First-principles data

Y2CuAgSn (Pm, no. 6); HSE06 (remark: doubtful: the cell and its end members may not have kept one structure); mixing energy relative to Y2Cu2Sn and Y2Ag2Sn in the Cmmm structure: 8.787 meV per atom